First-principles data

With DD-RSH-CAM, we obtain for Pt on Ga's site in beta-Ga2O3 (C2/m) (on the 4i site with 6 O neighbours at a mean 2.00 Å) (remark: spin-orbit coupling matters here, and is left out; less sure for a partly filled d or f shell; a lower state may be missing; the carriers may be the host's own; a charge may not be stable; the host's gap may be too wide) a triple donor level (3+/2+) above Ev of 0.56 eV, a triple donor level (3+/2+) below Ec of 5.19 eV, a double donor level (2+/+) above Ev of 0.98 eV and a double donor level (2+/+) below Ec of 4.76 eV.

Calculations on interstitial Fe in amorphous SiO₂ (average of the lowest-energy sites of the cells) with r²SCAN (remark: not checked against measurements; a learned potential made the glass; inside a band) yield a triple donor level (3+/2+) above Ev of -0.96 eV.

Calculations on the point defect V_{O} in cubic In₂O₃ (ground-state structure at each charge state q) with r²SCAN (remark: one charge would lose its carrier to a band; not checked against measurements) yield a double donor level (2+/+) above Ev of 1.69 eV, a pressure coefficient of the (+2/+1) transition level relative to the valence band maximum of 2 meV/GPa and a pressure derivative of the (+2/+1) level depth below the conduction-band minimum of 32 meV/GPa.

Calculations on interstitial Co in amorphous Si₃N₄ (average of the lowest-energy sites of the cells) with PBEsol on r2SCAN geometries (remark: not checked against measurements; a learned potential made the glass; the guest binds to a flaw of the glass in some cells; this method may prefer other sites) yield a donor level (+/0) above Ev of 1.16 eV and an acceptor level (0/-) above Ev of 1.86 eV.

With r2SCAN+rVV10+SOC, we obtain for Cl substituting for S beside an empty S site in the other S sublayer of an unsupported 2H-MoS₂ monolayer (remark: such values missed their lab check) a donor level (+/0) above Ev of 0.55 eV, a donor level (+/0) below Ec of 1.18 eV, a vacuum-aligned ε(+1/0) of -5.58 eV, an acceptor level (0/-) above Ev of 1.60 eV, an acceptor level (0/-) below Ec of 0.13 eV and a vacuum-aligned ε(0/-1) of -4.53 eV.

Calculations on the point defect Wᵢ in 4H-SiC (spin state with total moment 1 μB for defect charge +1 and 0 μB for defect charge 0) with r²SCAN (remark: this method missed its lab check) yield a donor level (+/0) above Ev of 1.57 eV and a donor level (+/0) below Ec of 1.04 eV.

Calculations on a nearest-neighbor Ti_{Hf}–Hᵢ pair in m-HfO₂ (ground-state structure at each charge state q) with r²SCAN (remark: not checked against measurements) yield a donor level (+/0) above Ev of 2.90 eV, a pressure coefficient of the (+1/0) transition level relative to the valence band maximum of 6 meV/GPa and a pressure derivative of the (+1/0) level depth below the conduction-band minimum of -1 meV/GPa.

Calculations on interstitial Al in BN (F-43m) with G0W0 from r2SCAN + r2SCAN relaxation energies (remark: a lower state may be missing; the guest may have taken a host atom's site; not converged with the cell's size; the host's gap may be too narrow; not checked against measurements) yield an acceptor level (0/-) above Ev of 5.24 eV.

Calculations on interstitial As in α-quartz SiO2 (P3221) with HSE06 (remark: a lower state may be missing; the host's gap may be too narrow; this method missed its lab check) yield a triple donor level (3+/2+) above Ev of 1.28 eV, a triple donor level (3+/2+) below Ec of 6.54 eV, an acceptor level (0/-) above Ev of 5.62 eV, an acceptor level (0/-) below Ec of 2.20 eV, a double acceptor level (-/2-) above Ev of 6.89 eV and a double acceptor level (-/2-) below Ec of 0.93 eV.

With r²SCAN, we obtain for the point defect Au_{Al} in alpha-Al₂O₃ (ground-state structure at each charge state q) (remark: not checked against measurements) a double acceptor level (-/2-) above Ev of 3.44 eV, a pressure coefficient of the (-1/-2) transition level relative to the valence band maximum of 18 meV/GPa and a pressure derivative of the (-1/-2) level depth below the conduction-band minimum of 32 meV/GPa.

With HISS, we obtain for the point defect O_{N} in β-Si₃N₄ (P6₃/m) (N site surrounded by 3 Si atoms averaging 1.73 Å away, m_tot(q = +1) = 0 μB, m_tot(q = 0) = 1 μB) (remark: one charge is never the lowest (negative U); this method missed its lab check) a donor level (+/0) above Ev of 4.70 eV and a donor level (+/0) below Ec of 1.93 eV.

Calculations on the point defect P_{Sb} in antimonselite (Sb₂Se₃) (at the 4c position, 6 × Se at ⟨d⟩ = 2.95 Å) with HSE06 yield a transition level (2+/0) above Ev of 0.30 eV and a transition level (2+/0) below Ec of 1.16 eV.

Calculations on the point defect K_{Ga} in ZnInGaO₄ (R3m) with r2SCAN with HSE06 band edges + a polaron self-interaction correction (remark: the host's gap may be too narrow) yield a double acceptor level (-/2-) above Ev of 1.70 eV and a double acceptor level (-/2-) below Ec of 1.33 eV.

With dielectric-dependent range-separated hybrid r2SCAN, we obtain for N on S's site beside N on S's site in the same plane in free-standing monolayer 2H-WS2 (remark: a charge is only barely stable; such values missed their lab check) a donor level (+/0) above Ev of 0.08 eV, a donor level (+/0) below Ec of 2.84 eV and a vacuum-aligned ε(+1/0) of -6.35 eV.

Calculations on interstitial Mg in amorphous AlN (average of the lowest-energy sites of the cells) with r2SCAN+rVV10 on r2SCAN geometries (remark: not checked against measurements; a learned potential made the glass; a charge between them is left out, as it didn't stay on the guest) yield a transition level (2+/0) above Ev of 1.75 eV.

Calculations on an interstitial Tl solute atom in hydrogen-containing amorphous silicon nitride (SiN:H, 20% H) (average of the lowest-energy sites of the cells) with r²SCAN (remark: not checked against measurements; the glass is a bond-switching model; the guest binds to a flaw of the glass in some cells) yield a transition level (3+/+) above Ev of 0.40 eV and a donor level (+/0) above Ev of 2.87 eV.